Calculated properties

- Ta<sub>4</sub>Nb<sub>3</sub> [R-3m], (10-14) face: DFT (r2SCAN) surface energy γ 2.64 J m⁻²
- huntite-type LaFe<sub>3</sub>(BO<sub>3</sub>)<sub>4</sub>, (10-11) face: r2SCAN+U H<sub>2</sub>O adsorption energy at a metal or metalloid cation site -1.24 eV, NH<sub>3</sub> adsorption energy at a metal or metalloid cation site -1.51 eV, H<sub>2</sub>O adsorption energy minus NH<sub>3</sub> adsorption energy on a metal/metalloid cation 0.27 eV
- Cu<sub>2</sub>GaAlTe<sub>4</sub> [I-4]: DD-r2SCANH with spin-orbit coupling excess of the smallest direct bandgap over the fundamental bandgap at the DD-r2SCANH level 0.14 eV
- Zn<sub>8</sub>Be<sub>7</sub>PtS<sub>16</sub> [P1]: hybrid DFT (HSE06) calculated bandgap energy 1.42 eV
- PbSnTe<sub>2</sub> [P4/mmm], (110) face: r2SCAN+rVV10 ionization potential (IP) 4.16 eV
- Zr<sub>2</sub>Ga<sub>3</sub> [Fdd2], (120) face: DFT (PBEsol) work function φ 4.32 eV
- LuScIr2 [P4/mmm]: DFT (r2SCAN) net spin moment 0.00 μB per atom
- BiMg<sub>16</sub>In<sub>7</sub>P<sub>8</sub>N<sub>32</sub> [Cm]: r2SCANh net spin moment 0.00 μB per atom
- Ba<sub>2</sub>Zn(PO<sub>4</sub>)<sub>2</sub> [C2/m]: DFT (r2SCAN) D<sub>calc</sub> 4.18 g cm⁻³, energy above the convex hull of competing phases 36 meV per atom, E<sub>coh</sub> per atom 5.47 eV/atom
- Ti<sub>3</sub>SbH [Pm-3m]: DFT (r2SCAN) modulus of rigidity 68 GPa, Young's modulus (Y) 175 GPa
- Y<sub>3</sub>PtAg<sub>2</sub> [P4/mmm], (116) face: DFT (r2SCAN) work function φ 3.17 eV
- GdBiCr<sub>2</sub>O<sub>8</sub> [I-4m2], (110) face: r2SCAN+rVV10 surface energy γ 0.70 J m⁻²
- Tb5Zn4In [P4/mmm], (110) surface: DFT (r2SCAN) surface energy γ 1.10 J m⁻²
- Zn<sub>7</sub>MnHf<sub>8</sub>F<sub>48</sub> [R-3]: PBE0 D<sub>calc</sub> 4.52 g cm⁻³, energy above the convex hull of competing phases 1 meV per atom
- Nd5NiS4 [C2/m]: DFT (r2SCAN) volume 24.0 Å³ per atom
- L21 Co<sub>2</sub>MnGa, (110) face: RPBE (remark: on (110), next to Co and Mn) RPBE dissociative adsorption energy of H<sub>2</sub>O (adjacent fragments) -0.69 eV